Simulation summary

| Crystal | Space group | System | Theory | Remark | e²Qq/h (¹⁴N) [MHz] | Spin-up minus spin-down electron count in the atom's Voronoi cell [electrons] |
|---|---|---|---|---|---|---|
| wurtzite GaN | #186 | defect pair of an In-on-Ga substitution and a F-on-N substitution (In<sub>Ga</sub>–F<sub>N</sub>), charge +1, spin 1/2, about Cs symmetry, nucleus: N with 3 Ga at 1.92 Å and 1 In at 2.12 Å, 2.12 Å from the atom with the most spin | r²SCAN on HSE06 geometries | this charge is never the stable one | -0.32 | 0.084 |
| wurtzite AlN | #186 | defect pair of a H interstitial and a Li-on-Al substitution (H<sub>i</sub>–Li<sub>Al</sub>), charge +1, spin 1, about Cs symmetry, nucleus: N with 3 Al at 1.90 to 1.94 Å and 1 Li at 2.03 Å, with the most spin, mean of 2 alike | r²SCAN on HSE06 geometries | the ground state is unsure | 5.17 | 0.695 |
| cubic BN | #216 | defect pair of a Mg-on-B substitution and a C-on-B substitution (Mg<sub>B</sub>–C<sub>B</sub>), charge -1, spin 1/2, about C1 symmetry, nucleus: N with 1 C at 1.40 Å, 2 B at 1.50 to 1.54 Å and 1 Mg at 1.84 Å, 1.4 Å from the atom with the most spin | r²SCAN on HSE06 geometries | this charge is never the stable one | -4.48 | 0.010 |
| β-Si<sub>3</sub>N<sub>4</sub> | - | defect pair of a Ge-on-Si substitution and a C-on-Si substitution (Ge<sub>Si</sub>–C<sub>Si</sub>), charge +1, spin 1/2, about C1 symmetry, nucleus: N with 2 Si at 1.72 to 1.73 Å, with the most spin | r²SCAN on HSE06 geometries | - | 4.81 | 0.751 |